First-principles data

At the DFT-PBE level, a neutral Ge-site vacancy (VGe) (site 2 of 5) in ordered Sn0.125Ge0.625Si0.25 (space group #156) (supercell of 32 atoms) shows a mean outward shift of the defect site's first shell of neighbours of 0.471 Å and a largest shift of a host atom of 0.813 Å.

According to DFT-PBEsol, a neutral C-site vacancy (VC) (site 3 of 6) in NbTaTiC3 (space group #6) (supercell of 24 atoms) has a mean outward shift of the defect site's first shell of neighbours of 0.065 Å and a largest shift of a host atom of 0.081 Å.

According to DFT-PBE, a neutral Cu-on-Al antisite defect (CuAl) (next to 5 Al and 6 Cu) in η2-CuAl (space group #12) (supercell of 30 atoms) has a mean outward shift of the defect site's first shell of neighbours of -0.029 Å and a largest shift of a host atom of 0.130 Å.

According to DFT-PBE, a neutral Zn vacancy in ZnFe2HfO6 (space group R3) (40-atom cell) has a mean outward shift of the defect site's first shell of neighbours of 0.131 Å and a largest shift of a host atom of 0.254 Å.

At the DFT (r2SCAN) level, a neutral S-site vacancy (VS) (site 2 of 2) in Zn6S2Se3Te (space group #6) (supercell of 24 atoms) shows a mean outward shift of the defect site's first shell of neighbours of -0.053 Å and a largest shift of a host atom of 0.690 Å.

According to DFT (r2SCAN), a neutral Ge-on-Si antisite (site 2 of 2) in SnGeSi2O8 (space group Pm) (48-atom cell) has a mean outward shift of the defect site's first shell of neighbours of 0.075 Å and a largest shift of a host atom of 0.087 Å.

At the DFT-PBE level, a neutral Mg-site vacancy (VMg) (site 2 of 2) in ordered MgSn0.5Si0.5N2 (space group #82) (supercell of 32 atoms) shows a mean outward shift of the defect site's first shell of neighbours of 0.198 Å and a largest shift of a host atom of 0.199 Å.

At the DFT (r2SCAN) level, a neutral In-site vacancy (VIn) in ordered Sc0.5In0.5N (space group #59) (supercell of 32 atoms) shows a mean outward shift of the defect site's first shell of neighbours of 0.101 Å and a largest shift of a host atom of 0.114 Å.

At the PBE+D3(BJ) level, a neutral Mo-on-W antisite defect (MoW) in ordered W0.5Mo0.5Se2 (space group #51) (supercell of 24 atoms) shows a mean outward shift of the defect site's first shell of neighbours of -0.003 Å and a largest shift of a host atom of 0.005 Å.

According to DFT-PBE, a neutral Ga vacancy (site 1 of 2) in In2GaN3 (space group P3m1) (36-atom cell) has a mean outward shift of the defect site's first shell of neighbours of 0.516 Å and a largest shift of a host atom of 0.582 Å.

At the DFT-PBE level, a neutral N vacancy (next to 3 Ge and 1 Zn) in ZnGeN2 (space group R3m) (28-atom cell) shows a mean outward shift of the defect site's first shell of neighbours of -0.020 Å and a largest shift of a host atom of 0.062 Å.

At the DFT (r2SCAN) level, a neutral B-site vacancy (VB) in YB2C2 (space group #127) (supercell of 40 atoms) shows a mean outward shift of the defect site's first shell of neighbours of 0.094 Å and a largest shift of a host atom of 0.222 Å.

At the DFT (r2SCAN) level, a neutral Ge-site vacancy (VGe) (site 6 of 12) in PbSnSi10Ge12 (space group #1) (supercell of 24 atoms) shows a mean outward shift of the defect site's first shell of neighbours of -0.481 Å and a largest shift of a host atom of 1.954 Å.

At the PBE+D3(BJ) level, a neutral Se vacancy (site 4 of 4) in Sn3S2Se4 (space group P3m1) (36-atom cell) shows a mean outward shift of the defect site's first shell of neighbours of 0.010 Å and a largest shift of a host atom of 0.642 Å.

According to DFT-PBEsol, a neutral N vacancy (next to 1 Ge and 3 Mg) in MgGeN2 (space group P3m1) (under -2.25% of biaxial strain in the (0001) plane (on the ordered crystal's own axes), 36-atom cell) has a mean outward shift of the defect site's first shell of neighbours of -0.033 Å and a largest shift of a host atom of 0.093 Å.

At the DFT-PBEsol level, a neutral Ba vacancy in BaIn4 (space group I4/mmm) (25-atom cell) shows a mean outward shift of the defect site's first shell of neighbours of -0.020 Å and a largest shift of a host atom of 0.218 Å.